thermal ALD of PtSi on Si-terminated PtSi(011) (axes b < a < c) from PtF6, then SiH3CH3, doses: 10 Pa for 2 s then 100 Pa for 10 s, with 5 s purges by a mean-field microkinetic model on r2SCAN+rVV10//rev-vdW-DF2 (worse than guessing on published processes) (remark: this model missed its lab check; some by-products' volatility is assumed; saturation is unsure, as dense layers rebuild the surface; self-limited growth, off the film's composition; not yet steady) → net Pt deposition per ALD cycle at 100 °C 0.16 atoms/nm², net Si deposition per ALD cycle at 100 °C 0.00 atoms/nm²